Calculated properties

Compound & System & Method & Result \\
\hline
alpha-cristobalite SiO2 (101) surface, single silanol coverage 4.9 /nm² & reaction O-SiH(NMe2)2* → O-SiH(NMeCH2)* + HNMe2 (hydrogen transfer between ligands; following O-H* + SiH(NMe2)3 → O-SiH(NMe2)2* + HNMe2; the grafted Si is bonded to one O of the surface), 1.63 nm² surface cell & r2SCAN+rVV10 & ZPE contribution to the activation energy -0.12 eV \\
4H-SiC(0001):H surface & reaction NH2(g) + H* → NH3(g) (abstraction by a radical) at a surface Si atom, 0.98 nm² supercell & r2SCAN+rVV10 & ZPE contribution to E_a (from the adsorbed state) 0.00 eV; ΔZPE (separated reactants → transition state) 0.04 eV; ZPE(adsorbed pre-reaction complex) − ZPE(separated reactants) 0.04 eV; change in zero-point energy from isolated reactants to isolated products 0.17 eV \\